* hydroxylated monoclinic HfO2(001) slab carrying 7.6 bridging OH groups per square nanometer, gain peak (mostly the O-H stretch of OH bonded to two Hf; the higher in wavenumber of 2 such) in the infrared difference spectrum (after less before, reacting groups only, field normal to the surface, 20 cm-1 line width) of the step O-H* + O-MoO2Cl* → (O)2MoO2* + HCl (earlier: MoO2Cl2 binds at O-H and loses Cl as HCl), supercell cross-section 1.1 nm²: r2SCAN+rVV10 (remark: not checked against measurements; the product may have lower forms) ΔIIR gained per cell (equal-height single line) 5.8 km/mol
* pristine Mo(110), F atom (in C2H6FSi; bonded to Si, and to Mo of the surface) of reacted SiMe3F (split into C2H6FSi (on Mo) and CH3 (on Mo)), adsorbed at a surface density of 0.89 × 10¹⁴ per cm²: r2SCAN ΔSCF on r2SCAN+rVV10 geometries (remark: its lab check passed, but had no case like this; other products may be lower) F 1s core-level binding energy (CLBE, Fermi-level reference, aligned to one measured peak) 685.55 eV
* fluorinated monoclinic ZrO2(-111), with 18.0 F per nm², ligand transfer F* + AlCl3 → Cl* + AlFCl2, which hands Cl to a top Zr atom (originally bonded to 5 F and 3 O), 1.33 nm² cell: HSE06-D3(BJ)//r2SCAN+rVV10 (remark: not checked against measurements; the starting site has a lower form; the surface is metastable, as it has a lower form) energy of the lowest-energy bound state located relative to the separated reactants -1.85 eV, energy of the separated products relative to the most strongly bound state found 1.97 eV
* single W adatom on the Al(111) surface whose outermost layer is one-quarter In: transition-state theory on r2SCAN+rVV10 (remark: not checked against measurements; a lower route may have been missed; the adatom is metastable, as it's lower once it enters or rearranges the surface; functionals disagree on its spin; the added element's arrangement is assumed; the prefactor is assumed, and may be tenfold off) atomic exchange rate per path, adatom with surface atom, at 25 °C 4.7 s⁻¹, atomic exchange rate per path, adatom with surface atom, at 100 °C 1600 s⁻¹, atomic exchange rate per path, adatom with surface atom, at 250 °C 1.3e+06 s⁻¹, atomic exchange rate per path, adatom with surface atom, at 400 °C 6e+07 s⁻¹
* gaseous Cr(CO)4(NH3)⁺, quartet, cation of: amminetetracarbonylchromium: ωB97X-D3(BJ) (remark: a ground state's spin is unsure) zero-point energy 1.902 eV
* HfZrO4 (Pc, monoclinic), La_{Zr}, total spin moment of 2 μB in the +1 charge state and 1 μB in the 0 charge state: r2SCAN (remark: the same atoms are lower as another defect; one charge would lose its carrier to a band; the host also self-traps holes; such energies were too low in their lab check) vertical photoionisation energy for hole release from charge state +1 0.85 eV
* pseudomorphic Si0.75Ge0.25 on Si(001), Ge atom (bonded to 4 Si at 2.39 to 2.40 Å; 3.8 Å from the defect's centre; 6.2 Å into the Si0.75Ge0.25 from the other interface) at a Ge vacancy (charge 0; 7.6 Å into the Si0.75Ge0.25 from the interface) in a stack: PBEsol ΔSCF on HSE06 geometries (remark: atoms' shifts narrowly missed their lab check; one small model of the interface) ΔEB(Ge 2p) with respect to the mean EB inside the Si0.75Ge0.25 without the defect -0.11 eV, Ge 2p binding energy shift due to initial-state effects, relative to the line averaged over the Si0.75Ge0.25 interior before the defect is introduced -0.07 eV, contribution of final-state effects to the germanium 2p XPS peak shift from the mean position inside the Si0.75Ge0.25 without the defect -0.04 eV
* amorphous 1:1:2 indium-gallium-zinc oxide, Ga atom (bonded to 4 O; 3.01 Å from the defect) at an O vacancy holding two H (charge 0; as two H on metals; the missing O was bonded to 1 Ga and 2 Zn; nearest metals Ga at 1.9 Å, Zn at 1.9 Å, Zn at 2.1 Å, Zn at 3.1 Å and Ga at 3.3 Å): HSE06 on r2SCAN geometries (remark: such values missed their lab check; a learned potential made the glass) ⁷¹Ga quadrupolar coupling constant C_Q -17.2 MHz
* amorphous 3:2:1 indium-gallium-zinc oxide, O atom (bonded to 2 In and 1 Ga; 2.79 Å from the defect) at interstitial H (charge -1; as H on metal; nearest metals In at 1.8 Å, In at 1.9 Å, Zn at 3.0 Å, In at 3.2 Å and Ga at 3.2 Å): HSE06 on r2SCAN geometries (remark: such values missed their lab check; a learned potential made the glass; usually not the lowest form at this charge; includes a lasting rearrangement of the glass) ¹⁷O quadrupolar coupling constant C_Q 4.88 MHz
* indium zinc oxide (amorphous, 2 In per 1 Zn), O atom (bonded to 1 In and 3 Zn; 3.61 Å from the defect) at interstitial H (charge +1; as a hydroxyl; nearest metals In at 2.6 Å, In at 2.7 Å, In at 2.7 Å, Zn at 2.8 Å and In at 2.9 Å): LAK on r2SCAN geometries (remark: such values missed their lab check; a learned potential made the glass; includes a lasting rearrangement of the glass) ¹⁷O quadrupolar coupling constant C_Q -2.73 MHz
* surface reaction Al(CH3)(ads) + H(ads) → Al(ads) + CH4(ads) on Al-terminated NiAl(100): harmonic transition-state theory on optB88-vdW//rev-vdW-DF2 (remark: the same calculation in rev-vdW-DF2 missed its lab check on barriers) log₁₀(k1/s⁻¹), forward step, per site with θ = 1 for each adsorbed reactant, T = 200 °C -8.6, log₁₀(k1/s⁻¹), forward step, per site with θ = 1 for each adsorbed reactant, T = 300 °C -4.9, log₁₀(k1/s⁻¹), forward step, per site with θ = 1 for each adsorbed reactant, T = 400 °C -2.3, lg(k_rev/s⁻¹) at 300 °C, site-normalised, unit coverages -1.2
* bare AlN(10-10), C atom (in C9H17N2Zr; bonded to H, 2 C and Zr; one of 5 alike) of reacted ZrCp(NMe2)3 (split into C9H17N2Zr (on Al and N) and C2H6N (on Al)), coverage 0.59 per nm²: r2SCAN+rVV10 (remark: other products may be lower) C-H bond distance 1.08 Å, carbon–carbon bond length 1.41 Å, C-Zr bond distance 2.55 Å, height above the topmost non-hydrogen atom of the adsorbate-free surface 4.2 Å
* α-quartz SiO2 (P3221), Ge on Si's site next to interstitial Cu, charge +2, spin 1/2, about C1 symmetry, nucleus: Ge with 4 O at 1.68 to 1.81 Å, part of the defect, 2.84 Å from the atom with the most spin: r2SCAN on HSE06 geometries (remark: the isotropic part lacks core polarization) isotropic component of the germanium-73 hyperfine tensor 2.50 MHz, ⁷³Ge axial hyperfine parameter b (defined by A∥ = a + 2b) 0.06 MHz
* reactant complex of the gas-phase protolysis Rh(hfac)(CO)2 + (CH3)3CNH2 → Rh((CH3)3CNH)(CO)2 + Hhfac, singlet; Hhfac: hexafluoroacetylacetone (enol), hfac: hexafluoroacetylacetonate: PW6B95-D3(BJ)//ωB97X-D3(BJ) (remark: not checked against measurements) enthalpy at 298 K with respect to the infinitely separated reactants -44.2 kJ mol⁻¹
* W (Pm-3n), dissolved Ag: PBEsol on r2SCAN geometries (remark: the same calculation in r2SCAN missed its lab check) Q_int (equilibrium, from the most stable site) 7.75 eV
* Ni(CH2CHCH2)2(g) + 3 N2H4(g) → Ni(s) + 6 HCN(g) + 8 H2(g): optB88-vdW//rev-vdW-DF2 (remark: this method missed its lab check, putting depositions too far uphill) reaction energy from total electronic energies 5.67 eV, ΔrG at 200 °C, pi = 1 bar for every gas -2.84 eV, ΔrG at 300 °C, pi = 1 bar for every gas -4.19 eV, ΔrG at 400 °C, pi = 1 bar for every gas -5.56 eV
* pristine Pd(111), surface Pd atom (bonded to 9 Pd, and to N of the adsorbate; 0.1 Å above the adsorbate-free surface's top heavy atom; one of 2 alike) beside the adsorbed product of the step N2H4 → NHNH2* + H* (N2H4 dissociates at a bond to H), adsorbed at a surface density of 0.95 × 10¹⁴ per cm²: RPBE ΔSCF on r2SCAN+rVV10 geometries (remark: the product may have lower forms) Pd 3d5/2 core-level binding energy (CLBE, Fermi-level reference, aligned to one measured peak) 335.51 eV, Pd 3d5/2 chemical shift referenced to the substrate's own Pd 3d5/2 line 0.42 eV
* As vacancy decorated with 2 F atoms in the interfacial region of Al2O3 on cation-terminated In0.5Ga0.5As(001), 2.0 Å deep in In0.5Ga0.5As, from interface 1 at its cation-terminated top (001) face bordering Al2O3: HSE06 (remark: one site in one model) net spin moment, q = +1 0.00 μB
* the reaction CH2C(CH2)NC* → CH2CCH2* + CN* on Ni-terminated δ-Ni2Si(100) (axes b < a < c) precovered with 8.6 SiCl per nm², 1.05 nm² cell: optB88-vdW//rev-vdW-DF2 (remark: the same calculation in rev-vdW-DF2 missed its lab check on clean surfaces' barriers; the layer has a lower arrangement that the search missed; the layer rearranges into a higher form than its reference, and a lower one may exist) barrier height from the adsorbed reactant to the transition state 1.54 eV
* wurtzite GaN, Li_{i}–Fe_{Ga} pair, charge +1, spin 5/2, about Cs symmetry, nucleus: Fe with 4 N at 1.96 to 1.99 Å, part of the defect and with the most spin: r2SCAN on HSE06 geometries (remark: transition-metal guests' couplings missed their lab check; the orbital term is left out, and may be large) isotropic component of the ⁵⁷Fe A tensor -11.1 MHz, anisotropic ⁵⁷Fe hyperfine coupling constant b (A∥ = a + 2b) 0.05 MHz
* BN (F-43m), C on N's site next to Si on B's site, charge +1, spin 1/2, about C3v symmetry, nucleus: B with 3 N at 1.56 to 1.58 Å and 1 C at 1.57 Å, 1.57 Å from the atom with the most spin, mean of 3 alike: HSE06 (remark: probably depends on the cell's size; in a test radical the isotropic part was over 25% off the all-electron value) isotropic ¹¹B hyperfine coupling constant -12.5 MHz, axial part b of the boron-11 hyperfine tensor (where A∥ = a + 2b) 2.07 MHz
* diffusion of O along the Rh(111)–α-Al2O3(0001) coincidence boundary, Al2O3 being Al-terminated, commensurate 3:1 interface supercell, rotated 30°, Al2O3 strained -2.2%/-2.2%: PBEsol (remark: the same calculation in r2SCAN missed its lab check; an idealized interface; some host atoms leave their sites in the lowest form; the cell's two interfaces act on each other across the thin layer) ΔE(O_i) relative to the most stable O state there 0.00 eV
* gaseous Ti(CH2Ph)Cl3, name: (benzyl)trichlorotitanium: ωB97X-D3(BJ) centre-to-ligand Ti–C distance 2.028 Å, centre-to-ligand Ti–Cl distance 2.182 Å, θ_min(C–Ti–Cl) 102 °, largest carbon–titanium–chlorine bond angle 108 °, narrowest Cl–Ti–Cl angle 110 °, widest angle at titanium between two Ti–Cl bonds 117 °
* InGaZnO4 with an amorphous structure, Ga atom (bonded to 4 O; 3.91 Å from the defect) at an O vacancy holding one H (charge -1; as H on metal; the missing O was bonded to 1 In, 2 Ga and 1 Zn; nearest metals Zn at 1.9 Å, Ga at 1.9 Å, In at 2.5 Å, Ga at 2.9 Å and Ga at 3.1 Å): r2SCAN (remark: not checked against measurements; a learned potential made the glass; it may ionize in a larger cell; metals trap two of the electrons, and in HSE06 such forms are almost never as stable as charge +1; includes a lasting rearrangement of the glass; without the cell's charged background, about 0.2 eV higher per unit of positive charge; with the core hole its sign may differ) initial-state chemical shift of the Ga 1s binding energy from its mean in the defect-free film 0.02 eV, initial-state ΔBE(Ga 1s) vs. the same atom without the defect 0.16 eV
* the reactant complex of the gas-phase protolysis Ni(acac)2 + HN(CH3)2 → Ni(N(CH3)2)(acac) + Hacac, triplet; Hacac: acetylacetone (enol), acac: acetylacetonate: ωB97X-V q_Hirshfeld (first reactant fragment) -0.22 e, Nα − Nβ on the first reactant fragment 1.93
* amorphous 1:3:6 indium-gallium-zinc oxide, In atom (neighbours O at 2.06, 2.08, 2.11, 2.12 and 2.23 Å; nearest metal Zn at 3.19 Å), pristine, quenched model 5: r2SCAN (remark: not checked against measurements; a learned potential made the glass) initial-state chemical shift of the In 1s binding energy from its mean in the defect-free film -0.05 eV
* P21/c HfO2 with 6.25% of the cations replaced by K, charge-balanced by O vacancies at 4.69% site concentration, cell and ions relaxed to zero stress, single Hf30K2O61 SQS cell: r2SCAN+rVV10 mass density 9.614 g/cm3, effective IR-active phonon frequency 338 cm⁻¹
* isolated Bi adatom on a 1T-PtSe2 monolayer: r2SCAN+rVV10 (remark: this method missed its lab check on barriers) lowest hopping diffusion barrier 0.190 eV
* RuO2 (P42/mnm, tetragonal), rutile-type structure, uniaxial tension along [110], other stresses relaxed: r2SCAN (remark: run without spin, though a magnetic state lies lower at the highest stress; past the peak, where the crystal may have given way; past the first instability in r2SCAN) true tensile stress σ at ε = 9.7% 21.1 GPa
* SiC (F-43m), Ti on Si's site at the Si core of the Lomer edge dislocation, Burgers vector 1/2⟨110⟩, line along ⟨110⟩, glide plane (001), core structure: 5/7 ring, one defect per 12.3 Å of line: r2SCAN (remark: this method missed its lab check in Si; the crystal between the cell's cores is strongly sheared) binding energy to the dislocation (positive = attractive) at a Fermi level 0.34 eV above the VBM 1.27 eV, binding energy to the dislocation (positive = attractive) at a Fermi level 1.66 eV above the VBM 1.27 eV
* an O vacancy in amorphous In-Hf-Zn oxide (In:Hf:Zn = 3:1:2): HISS (remark: a learned potential made the glass; not checked against measurements; in r2SCAN it would probably ionise first at most sites; a larger cell would probably lower r2SCAN's barrier at most sites) σ(Em,min) over sites, single vacancy hop, q = 0 0.87 eV
* Mo3Si (Pm-3n), interstitial Co: PBEsol on r2SCAN geometries (remark: not checked against measurements) heat of solution of Co from bulk cobalt 4.44 eV